First-principles data

Within r²SCAN, Sn4RhTh4 in P-43m is found to have a compression modulus of 77 GPa.
Within r2SCAN+rVV10, InLaSrS4 in Pnma is found to have a compression modulus of 63 GPa.
Within r2SCAN+rVV10, IrRh2S4 in C2/m is found to have a compression modulus of 174 GPa.
Within r2SCAN+rVV10, Al2SbAs in R3m is found to have a compression modulus of 65 GPa.